First-principles data

According to GGA-PBEsol, ScSn2Zr5 (I4/mmm, #139) has a mean linear thermal expansion coefficient at 300 K (full QHA, PBEsol) of 9.6 ppm/K and a fraction of the positive thermal expansion canceled by negative-Grüneisen modes at 300 K (PBEsol) of 0.0 %.